Computed values

Crystal, Symmetry, Functional, Result, expt.
natisite-type Li2TiGeO5, -, revPBE, theoretical minimum direct band gap 3.74 eV, -
KF, Fm-3m, LAK, bulk modulus B_0 42 GPa, bulk modulus = 30.5 GPa